DFT (PBEsol) run on α-quartz GeO2 (space group P3121), Cl migration by the vacancy mechanism, path: the lowest for long-range travel along one line, on O's site, paired with a vacancy of O, charge +3 (remark: the pair may not be bound; a rival form or path lies close; depends on the cell's size; not checked against measurements) finished: lowest eigenvalue of the saddle-point elastic dipole tensor relative to the orientation-averaged ground state (positive for lattice expansion) = -20.0 eV, intermediate principal value of the saddle-point elastic dipole tensor relative to the orientation-averaged ground state (positive = expansive) = -0.4 eV, largest eigenvalue of ΔP_ij = P_ij(saddle) − ⟨P_ij(ground state)⟩ averaged over orientations (positive for lattice expansion) = 4.1 eV
DFT (PBEsol) run on W (space group Im-3m), V migration by the vacancy mechanism, path: the lowest for long-range travel, on W's site, paired with a vacancy of W (remark: a rival form or path lies close; this method missed its lab check) finished: lowest eigenvalue of the saddle-point elastic dipole tensor relative to the orientation-averaged ground state (positive for lattice expansion) = -5.7 eV, intermediate principal value of the saddle-point elastic dipole tensor relative to the orientation-averaged ground state (positive = expansive) = 4.4 eV, largest eigenvalue of ΔP_ij = P_ij(saddle) − ⟨P_ij(ground state)⟩ averaged over orientations (positive for lattice expansion) = 4.5 eV